DFT results

crystal	space group	system	functional	remark	result
powellite (calcium molybdate)	-	-	mBJ	doubtful	harmonic average of the effective mass of holes over crystal directions 2.658 m₀
ZrPb<sub>2</sub>O<sub>4</sub>	I4/mmm	-	vdW-DF	doubtful	harmonic average of the effective mass of holes over crystal directions 0.560 m₀
wakefieldite (yttrium orthovanadate)	-	under biaxial strain of +1% in the (100) plane	SCAN+rVV10	-	harmonic average of the effective mass of holes over crystal directions 4.269 m₀
ordered KSbS<sub>0.5</sub>Se<sub>1.5</sub>	P1	-	DFT-PBEsol	-	harmonic average of the effective mass of holes over crystal directions 1.035 m₀
Bi<sub>6</sub>O<sub>8</sub>Se	R-3	-	WC	doubtful	harmonic average of the effective mass of holes over crystal directions 1.757 m₀
LiSeAsO	Cm	-	optPBE-vdW	doubtful	harmonic average of the effective mass of holes over crystal directions 0.178 m₀
SnGe<sub>5</sub>SeTe<sub>5</sub>	Cm	-	DFT-PBEsol	-	harmonic average of the effective mass of holes over crystal directions 0.132 m₀
Sr2CuInO3S	P4/nmm	-	DFT-r2SCAN	-	harmonic average of the effective mass of holes over crystal directions 1.153 m₀; median optical transition energy 6.976 eV
C<sub>12</sub>H<sub>12</sub>F<sub>12</sub>	P-1	-	rVV10	doubtful	harmonic average of the effective mass of holes over crystal directions 6.131 m₀
MoMg<sub>2</sub>O<sub>4</sub>	C2/c	-	DFT-PBEsol	doubtful	harmonic average of the effective mass of holes over crystal directions 3.829 m₀
hexagonal strontium nickelate	P6<sub>3</sub>/mmc	9 GPa	TASK	-	harmonic average of the effective mass of holes over crystal directions 3.487 m₀
ordered K<sub>2</sub>Na<sub>0.5</sub>Li<sub>0.5</sub>BP<sub>2</sub>	Cm	3 GPa	DFT-PBEsol	-	harmonic average of the effective mass of holes over crystal directions 0.985 m₀; median optical transition energy 4.049 eV